WSi8As7S8 (P1), (01-1) surface by r²SCAN+rVV10 -> surface energy per unit area 0.20 J m-2
tetragonal perovskite SrSnO3 by G0W0@r²SCAN -> calculated G₀W₀ gap 4.18 eV [observed: SrSnO3 (Pnma): optical gap 3.88 eV (298 K, direct allowed, undoped sample, UV-visible absorption)]
nickel rhodium phosphide NiRhP (P4/nmm) by r²SCAN -> ρ_calc 9.00 g/cc, decomposition energy ΔEd (compound minus competing phases) -23 meV/atom, cohesive energy per atom 5.19 eV atom⁻¹, DOS(EF) 0.12 per eV per atom
rhombohedral Ba2BiSbO6, Vac_O×, O-rich by r²SCAN -> E_f 3.68 eV
ScIn31Te32S16 (Cm) by HSEsol -> calculated band gap with SOC 1.69 eV, ρ_calc 5.27 g/cc, decomposition energy ΔEd (compound minus competing phases) 61 meV/atom
(121) orthorhombic NdMnO3 surface, on: anion by r²SCAN+U -> E_ads(H) on an anion -1.39 eV
protactinium molybdenum nitride Pa15MoN16 (Im-3m) by r²SCAN -> enthalpy of formation -1.68 eV atom⁻¹
cesium molybdenum chloride CsMo3Cl7 (P-31c) by r²SCAN+U+rVV10 -> calculated band-gap energy 3.12 eV